Calculated properties

With MACE-MPA-0 (machine-learned potential), we obtain for InSbPAs (space group Pmm2) a min. optical phonon freq. at Γ (imag. as negative) of -119.0 cm-1.